Cu2MgSiSe4 (I-42m), holes | HSE06 + spin-orbit coupling | thermopower S with 1e+18 carriers/cm³ at 300 K 509 μV/K | thermopower S with 1e+19 carriers/cm³ at 300 K 319 μV/K | thermopower S with 1e+20 carriers/cm³ at 300 K 159 μV/K | thermopower S with 1e+21 carriers/cm³ at 300 K 66 μV/K